formula	space group	case	functional	lattice constant a [Å]	lattice constant b [Å]	lattice constant c [Å]	density [g/cm³]	mean distance to the nearest neighbour [Å]	shortest distance from N to its first shell of neighbours [Å]
In2B2NAs3	Amm2	under 6 GPa	r2SCAN	2.741	7.143	13.40	6.202	2.020	1.491